CH₃F adsorbate on a bare α-Al₂O₃(0001) slab, intact molecule, surface coverage 0.73 nm^-2 / r2SCAN+rVV10 / substrate deformation energy E_def,sub 0.20 eV / E_def(adsorbate) 0.08 eV / interaction energy of adsorbate and substrate frozen in their adsorbed geometries -1.36 eV / nonlocal dispersion component of E_ads -0.16 eV / change in vibrational zero-point energy (ZPE) due to adsorption 0.05 eV / highest normal-mode wavenumber of the adsorbate in the harmonic approximation 3206 1/cm
vapor-phase elimination of atomic I from CHFI to give CHF / r2SCAN-D4//ωB97X-D3(BJ) (remark: not checked against measurements) / bond strength (BDE, 0 K) 2.43 eV
a-SiO₂/β-Ga₂O₃(2̄01), Si atom (bonded to 4 O at 1.60 to 1.63 Å; 6.0 Å into the amorphous SiO2 from the interface) in a stack / HSE06 ΔSCF (remark: atoms' shifts narrowly missed their lab check; one small model of the interface; the frozen core made Si's shifts 12% too large in test molecules) / Si 2p XPS peak shift towards higher binding energy from the average position inside the amorphous SiO₂ -0.12 eV
COH* → CO* + H* on the Si-terminated C54-TiSi₂(111) surface / harmonic transition-state theory on RPBE//rev-vdW-DF2 / log10(k1/s⁻¹), forward step, T = 200 °C 6.6 / log10(k1/s⁻¹), forward step, T = 300 °C 7.6 / log10(k1/s⁻¹), forward step, T = 400 °C 8.4 / base-10 logarithm of the per-site reverse rate constant in s⁻¹ at 300 °C and unit coverages -4.3
ruthenium (Ru) (Fm3̄m), Si_Ru at the ISF on the (111) plane, relative to the bulk site / RPBE on rescaled r2SCAN geometries (VASP) (remark: not checked against measurements; the reference site may not be converged) / relative energy of the site with local hexagonal stacking at a distance of 1.1 Å from the middle of the fault 0.253 eV / E_seg (cubic stacking, 3.2 Å from the fault midplane) 0.102 eV / E_seg (cubic stacking, 5.4 Å from the fault midplane) -0.044 eV
dissociation of BOC(CH₃)(CHC(CH₃)(O))* into acac* and B* on Rh(111), acac: acetylacetonate / optB88-vdW//rev-vdW-DF2 (remark: the same calculation in rev-vdW-DF2 missed its lab check; a much lower path may exist) / activation energy (Ea) relative to the adsorbed reactant state 1.55 eV
Sb-doped InGaZnO₄ (R3m, 25% of Zn sites substituted, 3.1×10²¹ cm⁻³), crystalline, separate Ga and Zn layers, periodic dopants (q = 0, site sym. m), undoped r2SCAN cell, w/o SOC / HSE06 on r2SCAN geometries (remark: not checked against measurements; the valence band edge is ill-defined) / valence band edge shift due to doping (lowest split component) -0.860 eV / spectral weight of the lowest sublevel of the split valence band edge 16 % / dopant-induced energy shift of the second-lowest-lying state split from the valence-band edge -0.621 eV / SW of the 2nd-lowest VBM sublevel 20 % / shift on doping of the third-lowest level into which the valence band edge splits -0.321 eV / spectral weight of the third-lowest level into which the valence band edge splits 25 %
solid C8H12Si (SMILES C=C[Si](C=C)(C=C)C=C), molecular solid, Pbca (No. 61), 8 formula units per unit cell / r2SCAN+rVV10//rev-vdW-DF2 (remark: the same calculation in rev-vdW-DF2 missed its lab check on differences between like compounds; melting and decomposition are ignored) / base-10 logarithm of the vapor pressure in Pa at -75 °C -1.7 / base-10 logarithm of the vapor pressure in Pa at -25 °C 1.8 / base-10 logarithm of the vapor pressure in Pa at 25 °C 4.2 / temperature giving 1 Torr saturation vapor pressure over the solid 253 K